PBEsol predicts that Sr2Ca2Mg2P2BiSb (space group Cm, no. 8) has a heat of formation of -1.0 eV/atom.